Task: estimate the r²SCAN+rVV10 result for the (011) surface of Nb4Pt4In3Ga (space group Pmm2).
Answer: surface energy σ 1.68 J/m^2

Q: What does r²SCAN+rVV10 give for a (100)-oriented surface of triclinic (N$_{2}$O)(SO$_{2}$F$_{2}$)$_{2}$ (space group P1)?
A: The surface energy σ is 0.10 J/m^2.

Q: What does DFT (r2SCAN) give for a (10$\bar{1}$2)-oriented surface of trigonal Sc$_{3}$Fe$_{5}$Co (space group P$\bar{3}$m1)?
A: The surface energy σ is 2.24 J/m^2.

Q: What does DFT (r2SCAN) give for a (11$\bar{2}$)-oriented surface of monoclinic Hf$_{5}$TaC$_{4}$ (space group C2/m)?
A: The surface energy σ is 1.87 J/m^2.

Q: What does r²SCAN+rVV10 give for the (211) surface of AsS3 (space group I213) (remark: may be polar)?
A: The surface energy σ is 0.42 J/m^2.

Task: estimate the r²SCAN+rVV10 result for a (211)-oriented surface of cubic KBa$_{12}$Ir$_{4}$ (space group Im$\bar{3}$) (remark: perhaps lowered by a distortion).
Answer: surface energy σ 0.43 J/m^2

Task: estimate the DFT (r2SCAN) result for a (211)-oriented surface of cubic Re$_{25}$Cd$_{4}$ (space group I$\bar{4}$3m).
Answer: surface energy σ 3.01 J/m^2

Q: What does r²SCAN+rVV10 give for a (110)-oriented surface of cubic Ca$_{2}$Ta$_{2}$O$_{7}$ (calcium pyrotantalate) (space group Fd$\bar{3}$m)?
A: The surface energy σ is 1.62 J/m^2.

Q: What does r²SCAN+rVV10 give for the (10-13) surface of Tl3ScIn2Se6 (space group P-3m1)?
A: The surface energy σ is 0.43 J/m^2.

Task: estimate the DFT (r2SCAN) result for a (1$\bar{1}$0)-oriented surface of triclinic Ba$_{8}$Sr$_{7}$Hg(O$_{2}$)$_{16}$ (space group P1).
Answer: surface energy σ 0.52 J/m^2

Q: What does r²SCAN+rVV10 give for a (0001)-oriented surface of rhombohedral BiSc$_{3}$Ge$_{12}$Se$_{18}$ (space group R$\bar{3}$) (remark: may be polar)?
A: The surface energy σ is 0.46 J/m^2.

Q: What does DFT (r2SCAN) give for a (211)-oriented surface of pyrochlore dysprosium pyrogermanate?
A: The surface energy σ is 1.98 J/m^2.

Q: What does r²SCAN+rVV10 give for a (110)-oriented surface of monoclinic Cs$_{2}$NH$_{2}$ (space group C2)?
A: The surface energy σ is 0.10 J/m^2.

Q: What does DFT (r2SCAN) give for a (118)-oriented surface of tetragonal Ac$_{5}$Ni$_{6}$Rh$_{4}$B$_{10}$C$_{5}$ (space group I$\bar{4}$m2) (spin polarisation off)?
A: The surface energy σ is 1.29 J/m^2.

Q: What does DFT (r2SCAN) give for a (112)-oriented surface of orthorhombic NbPtAl (space group Imma)?
A: The surface energy σ is 2.27 J/m^2.

Q: What does DFT (r2SCAN) give for a (21$\bar{1}$)-oriented surface of monoclinic yttrium oxytungstate?
A: The surface energy σ is 1.00 J/m^2.